transition-state theory on r2SCAN+rVV10 predicts that the reaction BCl3(g) + H* → BCl2* + HCl(g) (exchange with a surface group; the two bonds swap partners) at a surface Si atom on H-covered Si(001)-2×1 (2.36 nm² slab cell) (remark: not checked against measurements) has a log10 of the reaction rate per free site in s⁻¹ from the gas at 1 Torr and 400 °C of -6.9, a log10 of the reaction rate per free site in s⁻¹ from the gas at 1 Torr and 600 °C of -4.7, a log10 of the reaction rate per free site in s⁻¹ from the gas at 1 Torr and 800 °C of -3.3, a log10 of the reaction rate per free site in s⁻¹ from the gas at 1 Torr and 1000 °C of -2.3, a log k (base 10, s⁻¹) referenced to the adsorbed state, T = 400 °C of 1.9 and a log k (base 10, s⁻¹) referenced to the adsorbed state, T = 600 °C of 4.3.